Simulation summary

compound & symmetry & case & theory & remark & result & observed \\
\hline
triclinic Al$_{11}$FeLa & P$\bar{1}$, #2 & neutral interstitial aluminum (Al$_{\mathrm{i}}$), 26-atom simulation cell & HISS & - & mean density of states in a window of roughly ±0.4 eV centred on E$_F$ 0.349 states/eV per atom & - \\
monoclinic Mo$_3$Ti$_2$ & C2/m, #12 & - & r2SCAN meta-GGA & - & V/N 16 A^3/atom & - \\
La5InAl4 & P4/mmm & Tl substituting for Al (site 2 of 2), 1 in 16 & DFT (PBEsol) & - & mean density of states in a window of roughly ±0.4 eV centred on E$_F$ 0.614 states/eV per atom & - \\
monoclinic InCd$_2$AgS$_4$ & Cm, #8 & - & DSH & - & theoretical largest gap near E$_F$ 1.715 eV; theoretical gap between the highest occupied and lowest unoccupied levels 1.715 eV & - \\
monoclinic In$_5$NAsP$_2$Sb & Pm, #6 & - & r2SCAN meta-GGA & - & theoretical electronic band gap 0.0 eV & - \\
(110)-oriented tetragonal ordered CoGe$_{0.2}$Si$_{0.8}$ surface & P4/m, #83 & 9.1-Å-thick slab & DFT (PBEsol) & - & mean density of states in a window of roughly ±0.2 eV centred on E$_F$ 0.579 states/eV per atom & - \\
stibnite antimony trisulfide & - & sulfur-site bromine (Br$_{\mathrm{S}}$) (3-fold site), substituted fraction x = 1/24 & r²SCAN+D3(BJ) & - & ΔE$_{sub}$ 0.3 eV & - \\
(100)-oriented orthorhombic hafnium oxide surface & Pmn2$_1$, #31 & 8.5-Å-thick slab & HSE12 & - & theoretical electronic band gap 4.9 eV & bulk HfO2 (monoclinic, P21/c): band gap 6.0 eV (approximate) \\
(11$\bar{2}$0)-oriented trigonal Zr$_2$YN$_3$ surface & P$\bar{3}$m1, #164 & 9.8-Å-thick slab & r2SCAN meta-GGA & - & γ$_{surf}$ 2.6 J m-2 & - \\
(001)-oriented orthorhombic rhodium germanide surface & Pnma, #62 & 6.5-Å-thick slab & r2SCAN meta-GGA & - & mean distance to the closest neighbouring atom 2.436 Å; film thickness measured between the outermost atomic centers 5.380 Å; shortest interatomic distance 2.431 Å & - \\
(100)-oriented tetragonal AuNiBaP surface & P4/nmm, #129 & 3.9-Å-thick slab & HSE06 hybrid DFT & - & E$_{vac}$ − E$_{VBM}$ 4.8 eV & - \\
(001)-oriented orthorhombic W$_6$V$_5$Ti surface & Immm, #71 & 6.5-Å-thick slab & r2SCAN meta-GGA & - & vacuum work function 5.0 eV & - \\
cubic nickel disilicide & Fm$\bar{3}$m, #225 & nickel-site chromium (Cr$_{\mathrm{Ni}}$), substituted fraction x = 1/16 & rMS-RPBEl & doubtful: it includes the strain energy of another functional's geometry & ΔE$_{sub}$ 0.5 eV & - \\
TiCu3Al2 & P63/mmc & Zn substituting for Al, 1 in 12 & DFT (PBEsol) & - & mean density of states in a window of roughly ±0.4 eV centred on E$_F$ 0.479 states/eV per atom & - \\
trigonal ordered In$_{0.375}$Ga$_{0.625}$Sb & P3m1, #156 & gallium-site lead (Pb$_{\mathrm{Ga}}$) (site 1 of 5), substituted fraction x = 1/15 & r²SCAN+rVV10 & - & theoretical gap between the highest occupied and lowest unoccupied levels 0.000 eV & - \\
(100)-oriented tetragonal Ga$_2$Ti$_2$Hf surface & P4/mbm, #127 & 7.2-Å-thick slab & WC & - & vacuum work function 4.0 eV & - \\
tetragonal Ir$_3$V$_2$Mg & P4/mmm, #123 & - & BLYP & - & mean density of states in a window of roughly ±0.2 eV centred on E$_F$ 0.978 states/eV per atom & - \\
orthorhombic Ni$_5$Fe$_3$ & Cmmm, #65 & nickel-site zinc (Zn$_{\mathrm{Ni}}$) (site 2 of 3), substituted fraction x = 1/20 & DFT (PBEsol) & - & a 6.993 Å; lattice parameter b 7.063 Å; c-axis lattice parameter 3.490 Å; mean dopant–neighbour distance over the 12 closest atoms 2.504 Å; volume change per atom 0.635 % & - \\
(11$\bar{2}$0)-oriented trigonal GePbC surface & P$\bar{3}$m1, #164 & 3.9-Å-thick slab & PET-MAD-S 1.6 (machine-learned potential) & - & γ$_{surf}$ 0.9 J m-2 & - \\
orthorhombic Ru$_2$Si & Pnma, #62 & silicon-site nickel (Ni$_{\mathrm{Si}}$), substituted fraction x = 1/8 & DFT (PBEsol) & - & ΔE$_{sub}$ 2.2 eV & - \\
CaPt2Ga2 & I4/mmm & - & r2SCAN meta-GGA & - & a 4.124 Å; c-axis lattice parameter 11.17 Å; ρ 9.960 g/cm³; mean distance to the closest neighbouring atom 2.661 Å; shortest interatomic distance 2.525 Å & - \\
tetragonal Sn$_4$AuPd$_{15}$ & P4/mmm, #123 & neutral missing palladium atom (v$_{\mathrm{Pd}}$) (site 1 of 6), 40-atom simulation cell & DFT (PBEsol) & - & mean density of states in a window of roughly ±0.4 eV centred on E$_F$ 0.585 states/eV per atom & - \\
(11$\bar{2}$0)-oriented rhombohedral AuMn$_2$C surface & R$\bar{3}$m, #166 & 4.3-Å-thick slab & r2SCAN meta-GGA & - & theoretical electronic band gap 0.0 eV & - \\
CePd2In & P63/mmc & (10-10) surface, 8.0 Å film & DFT (PBEsol) & - & mean density of states in a window of roughly ±0.2 eV centred on E$_F$ 2.374 states/eV per atom; near-E$_F$ spin polarization 63.30 %; largest local spin magnetic moment μ$_{spin}$ 0.890 μ_B & - \\
rhombohedral AlAg$_2$NaF$_6$ & R$\bar{3}$, #148 & neutral lithium interstitial defect (Li$_{\mathrm{i}}$), 30-atom simulation cell & r2SCAN meta-GGA & - & largest displacement of a host atom 0.571 Å & - \\
tetragonal Ga$_2$SeS$_4$ & I4/m, #87 & - & HSE06 hybrid DFT & - & ρ 3.656 g/cm³; a 7.131 Å; c-axis lattice parameter 6.192 Å; mean nearest-neighbour (NN) distance of selenium for a coordination number of 3 2.512 Å; mean nearest-neighbour (NN) distance of sulfur for a coordination number of 3 2.368 Å & - \\
orthorhombic AlAuMg$_2$ & Fmmm, #69 & - & EAM (force field) & doubtful: it relaxed to a cell whose proportions differ from the given one's by over 8% & V/N 19 A^3/atom & - \\
Mg$_3$CaSr$_2$ & - & thin (110)-oriented layer, around 9 Å in thickness, indices relative to the ordered structure's axes & optB86b-vdW & - & mean density of states in a window of roughly ±0.2 eV centred on E$_F$ 1.028 states/eV per atom & - \\
platinum & - & thin (111)-oriented layer, ~9 Å thick, outermost Pt replaced by Co & HSE06 hybrid DFT & - & theoretical electronic band gap 0.0 eV & - \\
orthorhombic zinc metasilicate & Ibam, #72 & silicon-site gallium (Ga$_{\mathrm{Si}}$), substituted fraction x = 1/12 & HSE06 hybrid DFT & doubtful: it includes the strain energy of another functional's geometry & ΔE$_{sub}$ 6.2 eV & - \\
orthorhombic trivanadium heptoxide & Pmmn, #59 & oxygen-site chlorine (Cl$_{\mathrm{O}}$) (site 1 of 3), substituted fraction x = 1/28 & HSE06+D3(BJ) & doubtful: it includes the strain energy of another functional's geometry & ΔE$_{sub}$ 1.0 eV & - \\
(11$\bar{2}$0)-oriented hexagonal BiCuBa surface & P$\bar{6}$m2, #187 & 6.9-Å-thick slab & HSE06 hybrid DFT & - & E$_{vac}$ − E$_{VBM}$ 3.4 eV & - \\